[r²SCAN+rVV10 and r²SCAN] Al2MgTe2Se2 (P1, #1) (remark: signs depend on the cell's orientation): piezoelectric modulus d31 = -1.5 pC/N, piezoelectric modulus d32 = 1.7 pC/N, piezoelectric modulus d33 = -0.1 pC/N, piezoelectric modulus d34 = 1.9 pC/N, piezoelectric modulus d35 = 0.5 pC/N, piezoelectric modulus d36 = -7.4 pC/N
[r2SCAN] B4TeO8 (C2/c, #15), 600 K: κ_lat = 5.1 W m-1 K-1, isotopically pure lattice thermal conductivity = 5.1 W m-1 K-1, lattice thermal conductivity κ_L for 100 nm grains = 4.2 W m-1 K-1, lattice thermal diffusivity (D_lat) = 1.3 mm²/s, isochoric heat capacity per unit volume = 3.85 MJ/(m³ K), heat-capacity-weighted phonon–phonon linewidth in per cent of frequency = 2.4